DFT results

According to r2SCAN, the Σ31 (7-32)[11-2] symmetric tilt grain boundary in bcc Ta (remark: not checked against measurements) has a work of separation from the relaxed surface energies of the pristine crystal of 4.51 J m-2 and a work of cohesion of the perfect crystal across the grain-boundary planes of 5.79 J m-2. At the r2SCAN level, symmetric [1-100] tilt GB on the (22-41) plane in hcp Os (remark: not checked against measurements) shows a work of separation from the relaxed surface energies of the pristine crystal of 6.36 J m-2 and a work of cohesion of the perfect crystal across the grain-boundary planes of 8.75 J m-2. At the r2SCAN level, the Σ51 (551)[1-10] symmetric tilt grain boundary in rock-salt HfN (remark: not checked against measurements; a lower structure may exist) shows a work of separation from the relaxed surface energies of the pristine crystal of 3.40 J m-2. According to r2SCAN, the (-311) twin plane in monoclinic HfO2 (remark: not checked against measurements) has a work of separation from the relaxed surface energies of the pristine crystal of 2.67 J m-2 and a work of cohesion of the perfect crystal across the grain-boundary planes of 3.84 J m-2.